First-principles data

| Compound | Symmetry | Case | Functional | Remark | Stretching force constant between O and Ge (the nearest Ge among the neighbors of O and of its starting site) [eV/Å²] | Stretching force constant between O and Ge (the 2nd nearest Ge among the neighbors of O and of its starting site) [eV/Å²] | Stretching force constant between O and Ge (the 3rd nearest Ge among the neighbors of O and of its starting site) [eV/Å²] | Stretching force constant between O and Ge (the 4th to 5th nearest Ge among the neighbors of O and of its starting site) [eV/Å²] | Stretching force constant between O and Ge (the 6th nearest Ge among the neighbors of O and of its starting site) [eV/Å²] |
|---|---|---|---|---|---|---|---|---|---|
| diamond-cubic Ge | Fd-3m | O on Ge's site, charge -2, O relaxed off the site, like an interstitial beside a vacancy | DFT (PBEsol) | rough, as its electronic state depends on the k-points; the host's gap nearly or wholly closes in this functional; rough, as it relaxed to another structure than r2SCAN's; that move may be an artifact of one k-point; rough, as its distortion may be an artifact of one k-point | 10.5 | 9.5 | 0.3 | 0.8 | 0.3 |